Simulation summary

Mn5 supported on trimethylsilylated α-cristobalite SiO2(101) with OSiMe3 and OH surface densities of 2.4 and 2.4 nm⁻², respectively, lowest form found, unreacted with the surface
functional: DFT (PBEsol)
remark: the same calculation in r2SCAN+rVV10 missed its lab check; may include a change of the surface itself; an atom lies within the surface; rests on an intact structure that is metastable against reacting with the surface
E_b = (E_slab + n E_atom − E_cluster/slab)/n: 1.75 eV
fragmentation energy into adsorbed clusters of 3 and 2 atoms: 3.63 eV